DFT results

formula; symmetry; case; theory; result
In2GaAlSb3As; P1, No. 1; -1% equibiaxial strain in (001); DFT (PBEsol); volume 30 Å³ per atom
NaHCl2; Pnnm, No. 58; -; GW (G0W0@r²SCAN); theoretical band gap 8.8 eV
SrCaIr2Fe2Ge4; C222, No. 21; -; PBEsol+DMFT; "largest lasting moment of a d shell in the paramagnet 1.303 μB; largest instantaneous moment of a d shell 2.090 μB; mass enhancement of the quasiparticles 2.250"
CsMgAgSe2; Cmme, No. 67; constrained to the CsMgAgS2 lattice; r2SCAN meta-GGA; "mean distance to the nearest neighbour 2.709 Å; mean distance from the Se site to its 3 nearest neighbours 2.533 Å"
KLuO2; P6_3/mmc, No. 194; -; PBE0; theoretical band gap 6.1 eV
Cd2Ni3Si; R-3m, No. 166; -; HISS; volume 13 Å³ per atom
ZrTiB4; P6/mmm, No. 191; -; mBEEF; volume 9 Å³ per atom
L10 MnPd; P4/mmm; -; SOGGA; net magnetic moment 0.0 μB per atom